First-principles data

When La2CdCl8 (space group C2/m) is calculated with r2SCAN + spin-orbit coupling, the r2SCAN-calculated gap including spin-orbit effects is 4.22 eV.
We ran r2SCAN + spin-orbit coupling on Al3RhS6 (space group R-3) and found that its spin splitting of the valence band is 0.00 meV, its valence-band spin-splitting constant is 0.00 eV Å, its conduction band spin-splitting energy is 0.00 meV and its spin-splitting strength α in the conduction band is 0.00 eV Å.
When CePd3As2 (space group C2/m) is calculated with DFT-r2SCAN, the max. atomic-sphere spin moment ms is 0.95 Bohr magnetons.
When SbAs3 (space group R3m) is calculated with r2SCAN+rVV10, the 5s orbital population per Sb atom (occupied states) is 1.8, the occupied Sb 5s band centre relative to EF is -9.49 eV, the 5p orbital population per Sb atom (occupied states) is 2.9, the occupied Sb 5p band centre relative to EF is -4.05 eV, the 4s orbital population per As atom (occupied states) is 1.8 and the occupied As 4s band centre relative to EF is -11.19 eV.